First-principles data

formula	space group	system	method	remark	result
ZrCoGa2Al3	Cmmm	-	r2SCAN	-	density 5.56 g/cm³; energy above competing phases 28 meV/atom; cohesive energy 4.32 eV/atom; states at Fermi level 0.28 per eV per atom
In₈Ga₇MoF₃₂	No. 2	-	r2SCAN	-	formation energy -2.53 eV per atom
Zr2BS	P63/mmc	-	r2SCAN	-	bulk modulus 148 GPa
Mn₂Fe₃Sb₄	No. 84	-	PBEsol	the magnetic order is undecided	net magnetic moment 1.00 μB per atom
SrLa₂O₂	No. 139	-	r2SCAN+rVV10	-	volume 32.4 Å³ per atom
KAg2SbS4	I-42m	-	DD-RSH-CAM with spin-orbit coupling	-	computed excess of the least direct gap over the band gap by DD-RSH-CAM 0.89 eV
Mg₇Co₂O₉	No. 65	-	r2SCAN+U	-	bulk modulus 173 GPa
spinel CdAl2S4	Fd-3m	Cl on S's site	a hydrogen-like model (on r2SCAN+rVV10's band mass)	a hydrogen-like estimate	Cl's donor level below the conduction-band bottom, by HSE06 0.06 eV; defect's deepest level by HSE06, from the nearer band edge 0.06 eV